Formula & Space group & Case & Method & Remark & Result \\
\hline
monoclinic Li$_{4}$TiSnO$_{6}$ & C2/m, monoclinic & - & DFT (PBEsol) & doubtful & mean electron effective mass 0.91 m_e \\
orthorhombic Nb$_{2}$AlSiGe & Imm2, orthorhombic & - & DFT (PBEsol) & - & density of states within about 0.2 eV of the Fermi level 0.458 states/eV per atom; shear modulus (Hill average) 85.12 GPa; Young's modulus (Hill average) 217.0 GPa; Poisson's ratio (Hill average) 0.275; longitudinal speed of sound in a polycrystal 6.424 km/s; transverse speed of sound in a polycrystal 3.581 km/s \\
tetragonal CaZn$_{2}$In & P4/mmm, tetragonal & - & AM05 & - & density of states within about 0.2 eV of the Fermi level 0.519 states/eV per atom \\
rhombohedral RbBaSrTlI$_{6}$ & R3, rhombohedral & - & hybrid DFT (HSE06) & - & highest zone-centre vibration of the computed cell 111.8 cm⁻¹; energy of mixing from RbBa2TlI6 and RbSr2TlI6 in the R3 structure 1.045 meV/atom \\
tetragonal ScTiO & P4/nmm, tetragonal & - & rVV10 & - & volume 13.5 Å³/atom \\
tetragonal Ta$_{2}$Mo & P4/mmm, tetragonal & - & DFT (PBEsol) & - & density of states within about 0.2 eV of the Fermi level 0.908 states/eV per atom; Drude plasma energy (mean over directions) 7.062 eV; Drude plasma energy (in the basal plane) 7.713 eV; Drude plasma energy (along c) 5.535 eV; resistivity times mean free path, ρλ (mean over directions) 6.480 10⁻¹⁶ Ω m²; resistivity times mean free path, ρλ (in the basal plane) 5.377 10⁻¹⁶ Ω m² \\
rhombohedral NaLi$_{2}$Bi & R3m, rhombohedral & - & DFT (PBEsol) & - & density 3.986 g/cm³; mean distance to the nearest neighbour 2.845 Å; lattice constant a 4.804 Å; lattice constant c 15.38 Å; mean distance from the Bi site to its 10 nearest neighbours 3.051 Å \\
monoclinic Pt$_{2}$InF$_{8}$ & C2/m, monoclinic & biaxially strained by +2% in the (010) plane & r²SCAN+SOC & - & density of states within about 0.4 eV of the Fermi level 0.216 states/eV per atom \\
orthorhombic ordered In$_{0.75}$Ga$_{0.25}$P$_{0.75}$As$_{0.25}$ & Amm2, orthorhombic & biaxially strained by +3% in the (001) plane & DFT (r2SCAN) & without LO-TO splitting & highest zone-center phonon frequency 324 cm-1 \\
Li2N3Br & P4/mbm & - & hybrid DFT (HSE06) & - & density 2.541 g/cm³; mean distance to the nearest neighbour 1.930 Å; lattice constant a 5.284 Å; lattice constant c 6.358 Å; mean distance from the Li site to its 4 nearest neighbours 2.458 Å \\
hexagonal Sr$_{2}$Zn$_{3}$Al & P-6m2, hexagonal & - & DFT (PBEsol) & - & density of states within about 0.2 eV of the Fermi level 0.687 states/eV per atom; shear modulus (Hill average) 23.53 GPa; Young's modulus (Hill average) 59.24 GPa; elastic constant C11 85.66 GPa; elastic constant C12 28.60 GPa; elastic constant C13 28.65 GPa \\
trigonal ordered Zn$_{0.5}$Hg$_{0.5}$Te & P3m1, trigonal & biaxially strained by +3% in the (11-20) plane & SevenNet-l3i5 (machine-learned potential) & - & volume 34.3 Å³/atom \\